Calculated properties

Within HSE06, Zr3IrAu2Zn3 in P-62m is found to have a V/N of 17.6 Å³ per atom.